DFT results

polar orthorhombic (Pca21) HfO2, (001) film at +2% biaxial strain, single domain, axis 1 the long one and 3 along the polarization as counted from fluorite; r²SCAN+rVV10; clamped-ion piezoelectric constant e33: 0.58 C/m²; internal-strain part of the piezoelectric constant e33: -2.61 C/m²; clamped-ion elastic constant C33: 436 GPa
one Pd atom on free-standing monolayer 1T-HfSe2 with two Se vacancies, one in each face and as close as they can be, where it lands, in a periodic sheet of 46 atoms; HSE06+rVV10 on r²SCAN+rVV10 geometries; highest filled level relative to the vacuum (on the atom's side): -4.91 eV; lowest empty level relative to the vacuum (on the atom's side): -4.62 eV
substitutional O at the Rh site 2.3 Å below the Al/Rh-terminated RhAl(110) surface, O relaxes off the site; RPBE on rescaled rev-vdW-DF2 geometries (remark: the same calculation in rev-vdW-DF2 missed its lab check on pure metals; metastable, as the impurity lies over 1 eV lower away from the site); substitution energy (O taken from gaseous H2O minus H2, Rh returned to solid Rh): 2.77 eV
the gas-phase reaction Zr(OtBu)4 + H2S → Zr(OtBu)3(SH) + tBuOH; PBE0-D3(BJ) (remark: not checked against measurements); reaction enthalpy at 298 K: 31.9 kJ/mol; reaction entropy at 298 K and 1 bar: 10 J/(mol K)
interstitial Ni inside the layer in free-standing monolayer 1T-SnS2; r²SCAN+rVV10 (remark: the same atoms are lower as another defect; not checked against measurements); binding energy of the free neutral atom to the sheet (positive if bound): 3.56 eV
Ti-on-Ni substitutional defect at a CsCl-type NiAl Σ5 (310)[001] symmetric tilt CSL boundary, 3.86 solute atoms per nm²; r²SCAN + Landauer transport (remark: this method missed its lab check on pure metals' clean boundaries; may not be converged); specific resistance added to the clean boundary's: 0.538 fΩ m²; specific resistance: 1.11 fΩ m²; mean electron reflection probability: 52.7 %; Landauer conductance per area: 0.4737 ×10¹⁵ S/m²
aqueous cleavage of the B-O bond of B(OH)2-OPO(OH)2 (a cluster model of borophosphosilicate glass) by HF with H3O⁺, 3 further explicit waters, etchant at 1 mol/L, its parts already together, associative path; ωB97M-V/SMD//B3LYP-D4 (remark: this method missed its lab check); Gibbs energy barrier at 25 °C (largest rise from the reactants or any minimum reached first): 31.6 kJ/mol; log10 of the Eyring rate per bond in s⁻¹ (25 °C, 1 mol/L of preassociated etchant): 7.3
zinc-blende SiGe, Y-on-Si substitution, an ordered alloy, net spin 1 μB at charge 0 and 0 μB at charge -1; DD-r²SCAN (remark: other motions may carry the capture; such barriers missed their lab check, and real ones can be far lower); Marcus capture barrier (electron capture at charge 0): 0.45 eV
monoclinic (P21/c) ZrO2 with Ga on 12.5% of the cation sites and F on 6.25% of the anion sites, stress-free, one quasi-random Zr28Ga4O60F4 cell; r²SCAN+rVV10; mean Born effective charge of Ga: 3.54 e; mean Born effective charge of Zr: 5.21 e; mean Born effective charge of O: -2.56 e; mean Born effective charge of F: -1.54 e
tetragonal (P42/nmc) Hf0.5Zr0.5O2 with In on 12.5% of the cation sites and compensating vacancies on 3.12% of the O sites, stress-free, one quasi-random Hf14Zr14In4O62 cell; r²SCAN+rVV10 (remark: the cell is held, and may deform if free); mean Born effective charge of In: 3.56 e; mean Born effective charge of Hf: 5.25 e; mean Born effective charge of Zr: 5.35 e; mean Born effective charge of O: -2.62 e
CH3NCH2/C49-TiSi2(021) (Si-terminated, a < c < b); r²SCAN+rVV10//rev-vdW-DF2 (remark: the same calculation in rev-vdW-DF2 missed its lab check); adsorption energy (negative if bound): -1.88 eV; formation energy (against CH4(g), NH3(g) and H2(g)): 1.61 eV
gaseous W(CO)5, name: pentacarbonyltungsten; r²SCAN-D4//ωB97X-D3(BJ) (remark: not checked against measurements); vertical ionization energy: 8.53 eV; adiabatic ionization energy: 8.53 eV; vertical electron affinity: 2.07 eV; adiabatic electron affinity: 2.39 eV; anion vertical detachment energy: 2.43 eV
L12 Ni3Ge, r2SCAN structure; LAK + Boltzmann transport with a constant mean free path (remark: not checked against measurements); transverse orbital magnetoresistance Δρ/ρ (averaged over three axes, with field times mean free path at 100 T nm): 0.70 %; transverse orbital magnetoresistance Δρ/ρ (averaged over three axes, with field times mean free path at 1000 T nm): 30 %; longitudinal orbital magnetoresistance Δρ/ρ (averaged over three axes, with field times mean free path at 100 T nm): 0.11 %; longitudinal orbital magnetoresistance Δρ/ρ (averaged over three axes, with field times mean free path at 1000 T nm): 2.1 %
O dangling bond (backed by one Hf) with F in place of the O near the interface of amorphous HfO2 on monolayer WSe2, 1.3 Å into the amorphous HfO2 from interface 1; HSE06+D3(BJ) (remark: one site in one model; shallow levels aren't counted); stable charge across the gap of monolayer WSe2: 0.00 e
O at the asymmetric 35.4° grain boundary (1 -4 1)/(-11 -4 5) (Σ27) in fcc Cu, lowest arrangement found, 4.92 solute atoms per nm²; LAK + Landauer transport (remark: the same calculation in r2SCAN missed its lab check on pure metals' clean boundaries; the solute changed the boundary's structure; a lower structure may exist); specific resistance added to the clean boundary's: 0.593 fΩ m²; specific resistance: 0.764 fΩ m²; mean electron reflection probability: 46.3 %; Landauer conductance per area: 0.6060 ×10¹⁵ S/m²
wz-AlN:Ca,Hf with 12.5% Ca and 12.5% Hf as percentages of all cation sites, stress-free, one quasi-random Al36Ca6Hf6N48 cell, uniform polarization reversal through the layered hexagonal structure; DFT-PBEsol (remark: not checked against measurements); switching barrier: 128.8 meV per formula unit; energy of the reversed state relative to the start, with the dopants left in place: -9.5 meV per formula unit; spontaneous polarization (half the charge switched along c): 115.1 μC/cm²
vacancy-compensated Y-doped Pca2₁ ZrO2, Y on 6.25% of cation sites and vacancies on 1.56% of O sites, (001) film at +1% biaxial strain, one quasi-random Zr30Y2O63 cell, uniform polarization reversal through the tetragonal structure; DFT (LDA) (remark: not checked against measurements; the tetragonal structure is no minimum here, so the path may pass by others); switching barrier: 32.5 meV per formula unit; energy of the reversed state relative to the start, with the dopants left in place: 12.2 meV per formula unit; spontaneous polarization (half the charge switched along c): 48.1 μC/cm²
amorphous 1:2:1 indium-gallium-zinc oxide, O atom (bonded to 4 In; 2.93 Å from the defect) at an O vacancy holding one H (charge -1; as H on metal; the missing O was bonded to 1 In, 2 Ga and 1 Zn; nearest metals Ga at 1.8 Å, In at 2.0 Å, In at 2.2 Å, Zn at 2.5 Å and In at 3.2 Å); DFT (r2SCAN) (remark: not checked against measurements; a learned potential made the glass; the structure isn't a minimum in HSE06; metals trap two of the electrons, and in HSE06 such forms are almost never as stable as charge +1; without the cell's charged background, about 0.2 eV higher per unit of positive charge; with the core hole its sign may differ); initial-state O 1s binding-energy shift (relative to its element's mean in the defect-free film): -0.24 eV; initial-state O 1s binding-energy shift (relative to the same atom without the defect): -0.21 eV
Al3Zr in I4/mmm, Mg on Al's site, the 4d Al site, D023 structure; DFT (r2SCAN); relaxation volume (200-site supercell): 5.8 Å³; distance from the defect atom to the nearest Al atom: 2.86 Å; Bader charge of the Mg defect atom: 1.52 e
vacancy-compensated Ga-doped Pca2₁ Hf0.75Zr0.25O2, Ga on 6.25% of cation sites and vacancies on 1.56% of O sites, stress-free, one quasi-random Hf23Zr7Ga2O63 cell; r²SCAN+rVV10; effective coordination number of O: 3.3; mean bond length of O: 2.118 Å
NaCl-type ZnO with Be substituting 25% of the cations, stress-free, one quasi-random Zn36Be12O48 cell; r²SCAN+rVV10; effective coordination number of Zn: 5.3; mean bond length of Zn: 2.090 Å; effective coordination number of Be: 3.2; mean bond length of Be: 1.605 Å; effective coordination number of O: 3.2; mean bond length of O: 1.835 Å
Ga–N bond cleavage in Ga(OH)2(H2O)-NH2 (a cluster model of GaN) by HBr in aqueous solution, 3 further explicit waters, etchant at 1 mol/L, its parts already together, a path on which the metal first binds the new group; ωB97M-V/SMD//B3LYP-D4 (remark: this method missed its lab check; includes the metal's uptake of water; the metal may hold too few waters); Gibbs energy of the reactant complex relative to the separated reactants (25 °C): -17.9 kJ/mol; Gibbs energy of the first transition state relative to the separated reactants (Ga-Br forms, 25 °C): -13.9 kJ/mol; Gibbs energy of the intermediate relative to the separated reactants (with the bond whole and a new group other than water on the metal, 25 °C): -25.9 kJ/mol; Gibbs energy of the second transition state relative to the separated reactants (Ga-N breaks, 25 °C): 13.7 kJ/mol; Gibbs energy of the product complex relative to the separated reactants (25 °C): -30.7 kJ/mol
the gas-phase dissociation W(CO)3(PH3)⁺ → W(CO)2(PH3) + CO⁺; ωB97M-V//ωB97X-D3(BJ) (remark: not checked against measurements; far from the other functionals); dissociation energy at 0 K: 9.24 eV
Ga + Os system (two neutral atoms in free space), lowest electronic state found, head-on collision, by centre-of-mass energy; scalar-relativistic PBE0 (remark: not checked against measurements); distance of closest approach (at 300 eV): 0.886 Å; distance of closest approach (at 1000 eV): 0.663 Å; distance of closest approach (at 3000 eV): 0.4894 Å
anatase (TiO2), vanadium-on-Ti substitution, in its lowest form at each charge; DD-r²SCAN (remark: the supercell may bias an open shell's anisotropy; not checked against measurements); slope of the formation energy with tensile biaxial strain in the (001) plane (charge 0): 9 meV/%; slope of the formation energy with tensile strain under uniaxial stress along [100] (charge 0, minimum over orientations): -18 meV/%; slope of the formation energy with tensile strain under uniaxial stress along [100] (charge 0, maximum over orientations): 25 meV/%
gas-phase reaction In(dmap) → In + dmap, dmap: 1-dimethylamino-2-propoxo; ωB97M-V//PBE0-D3(BJ) (remark: not checked against measurements; spin-orbit coupling is treated only roughly); bond dissociation enthalpy at 298 K: 369.9 kJ/mol; Gibbs energy of reaction at 298 K and 1 bar: 329 kJ/mol; Gibbs energy of reaction at 500 K and 1 bar: 301 kJ/mol; Gibbs energy of reaction at 700 K and 1 bar: 272 kJ/mol
gas-phase dissociation Sc(SiH3)Cl2⁺ (rearranged) → ScCl2 + SiH3⁺; ωB97M-V//ωB97X-D3(BJ) (remark: not checked against measurements; unsure, as CCSD(T) disagrees); dissociation energy at 0 K: 2.52 eV
electron-impact cracking of CHF=CH gas to H⁺ + CHFC + 2e⁻, parent molecule: 2-fluorovinyl radical; CCSD(T)//ωB97X-D3(BJ) (remark: not checked against measurements); thermochemical threshold energy at 0 K: 17.60 eV
wz-AlN:Mg,Si with 25% Mg and 25% Si as percentages of all cation sites, stress-free, one quasi-random Al24Mg12Si12N48 cell, uniform polarization reversal through the layered hexagonal structure; DFT (LDA) (remark: not checked against measurements); switching barrier: 224.3 meV per formula unit; energy of the reversed state relative to the start, with the dopants left in place: 16.6 meV per formula unit; spontaneous polarization (half the charge switched along c): 134.5 μC/cm²
HfO2:Si (Pca2₁, Si on 6.25% of cation sites), (111) film at -2% biaxial strain, one quasi-random Hf30Si2O64 cell, single domain, axis 1 the long one and 3 along the polarization as counted from fluorite; DFT (r2SCAN) (remark: not checked against measurements); piezoelectric constant e33: -2.07 C/m²; piezoelectric constant e31: -2.45 C/m²; piezoelectric constant e32: -1.83 C/m²; piezoelectric constant e15: -0.50 C/m²; piezoelectric constant e24: 0.81 C/m²
H-covered Ge(001)-2×1, neutral Sn atom on Ge's site, 1.28 nm² cell; r²SCAN+rVV10; mean length of the Sn atom's bonds to the host (in the top atomic layer): 2.63 Å; mean length of the Sn atom's bonds to the host (in the second atomic layer): 2.61 Å; mean length of the Sn atom's bonds to the host (in the third atomic layer (between the dimer rows)): 2.60 Å; mean length of the Sn atom's bonds to the host (in the third atomic layer (under a dimer row)): 2.58 Å; mean length of the Sn atom's bonds to the host (in the fourth atomic layer (between the dimer rows)): 2.60 Å; mean length of the Sn atom's bonds to the host (in the fourth atomic layer (under a dimer row)): 2.56 Å
methylated amorphous SiO2 with 2.8 Si-CH3/nm² and 1.4 OH/nm² (model of SiOCH), dicarbonyl(cyclopentadienyl)(ethyl)ruthenium adsorbed, 1.45 nm² cell; r²SCAN+rVV10 (remark: one patch of a glass that a learned potential made; the slab may have a lower form); change in the cell's dipole moment on adsorption (positive if its positive end points outward): 0.17 e Å; zero-point correction to the adsorption energy: 0.04 eV; harmonic entropy of adsorption (250 °C, 1 bar): -200 J/(mol K)